Crystal & Space group & System & Functional & Strain normal to the (0001) plane [%] \\
\hline
SnGe3 & P3m1, #156 & -0.8% biaxial strain in the (0001) plane & DFT (PBEsol) & 0.316 \\
Ni2CoFe & R-3m, #166 & -1.5% biaxial strain in the (0001) plane & DFT (PBEsol) & 0.753 \\